Simulation summary

TaTi3Si4 (Pmmm) by DFT (PBE) → DOS within ~0.4 eV of E_F 0.582 states/eV per atom